optB88-vdW predicts that intermetallic BaIrRh2In4 [R-3m] has a density of states within about 0.2 eV of the Fermi level of 0.524 states/eV per atom.
rVV10 predicts that In4SeS2 [R-3m] (remark: doubtful) has a density of states within about 0.2 eV of the Fermi level of 0.416 states/eV per atom.
PBEsol gives CoNi2Hg [P4/mmm] (on the lattice of CoNi2Zn) a density of states within about 0.2 eV of the Fermi level of 0.879 states/eV per atom, a mean Fermi velocity of 3.028 10⁵ m/s, a spin polarisation near the Fermi level of -58.98 %, a shear modulus (Hill average) of 111.9 GPa, a Young's modulus (Hill average) of 305.0 GPa and an elastic constant C11 of 624.5 GPa.
WC gives intermetallic TiVIr6 [P-6m2] a density of states within about 0.2 eV of the Fermi level of 0.614 states/eV per atom.